Simulation summary

## Pb2SnSTeSe [Imm2]
LAK results
hole effective mass mh* harmonically averaged over directions: 0.260 m_e